{"compound": "TiTe", "space_group": "#194", "method": "r2SCAN+rVV10", "width of the energy window where the principal components of Re ε differ in sign [eV]": 0.00, "chroma C*": 2, "CIELAB lightness": 65, "redness (a*)": 1, "CIELAB b*": 2, "minimum principal-axis plasma energy ħω_p,min [eV]": 1.56}
{"compound": "Ba2PdGe3", "space_group": "#191", "method": "DFT (r2SCAN)", "width of the energy window where the principal components of Re ε differ in sign [eV]": 0.00, "chroma C*": 3, "CIELAB lightness": 69, "redness (a*)": 3, "CIELAB b*": -1, "minimum principal-axis plasma energy ħω_p,min [eV]": 2.08}